Computed values

Q: What does HSE06 give for neutral antisite selenium on the molybdenum sublattice (Se_Mo) (site 2 of 3) in trigonal TaMo₃Se₇Te (No. 156) (36-atom cell, μi = μi(pure element)) (remark: doubtful: it includes the strain energy of another functional's geometry)?
A: The E_form is 5.10 eV.

Task: estimate the r²SCAN result for orthorhombic LaAg₄ (No. 63).
Answer: volumetric mass density 8.316 g/cm³, mean distance to the closest neighbouring atom 2.800 Å, lattice parameter a 6.968 Å, unit cell dimension b 10.90 Å, unit cell dimension c 5.999 Å and mean bond length at the Ag site for 5-fold coordination 2.746 Å

Q: What does r²SCAN give for Ba4Na4Se3SF4 (I4mm) (remark: doubtful)?
A: The hole effective mass mh* harmonically averaged over directions is 1.094 m_e.

Task: estimate the HSE06 result for trigonal Ba₂SnTe₃(112̄0) (No. 164) (d_slab = 4.8 Å).
Answer: theoretical bandgap energy 2.32 eV